crystal & symmetry & system & functional & remark & result \\
\hline
(11-20) In3Te2 surface & R-3m & 6.5 Å thick film & HISS & - & DOS near EF (about ±0.2 eV) 0.187 states/eV per atom \\
ordered Mg0.2Cd0.4Hg0.4Te & F222 & Se at the Te position (next to 4 Hg), sublattice concentration 1/15 & r2SCAN & - & a-axis lattice constant 6.526 Å; lattice parameter b 6.527 Å; c 32.52 Å; average of the 4 shortest interatomic distances from the doping site 2.710 Å; relative variation of the volume per atom -1.183 % \\
Ni3Fe2Mn5 & Cmmm & - & PBEsol & - & minimum optical phonon frequency ω_min at the Γ point (imaginary modes negative) 83.79 cm-1 \\
ordered Sb2S0.5Te2.5 & Cm & two-dimensional structure, 1 monolayer & HLE17 & doubtful & EA 5.15 eV \\
PbSnS2 & Pmmm & neutral Sn antisite on the Pb site (site 1 of 2), vs. pure elements, 24 atoms/cell & r2SCAN & - & energy of formation 0.57 eV \\
(110) BC8 silicon surface & - & H-passivated thin film, t = 7.0 Å & r2SCAN & - & EA 3.58 eV \\
Ga3Zn3Zr2 & Pmmm & Si at the Ga position (next to 2 Ga, 6 Zn and 4 Zr), sublattice concentration 1/12 & r2SCAN & - & energy of substitution 0.31 eV \\
CaTl2Br4 & C2/m & - & r²SCAN-L & - & calculated band gap 3.58 eV \\